Computed values

With DFT-r2SCAN, we obtain for an O atom (bonded to 1 Ga and 2 Zn at 1.81 to 2.00 Å) in InGaZnO<sub>4</sub> with an amorphous structure (quenched sample no. 7, free of defects) (remark: such values missed their lab check; a learned potential made the glass) a ¹⁷O QCC (C_Q) of 4.27 MHz and a η (EFG) of 0.47.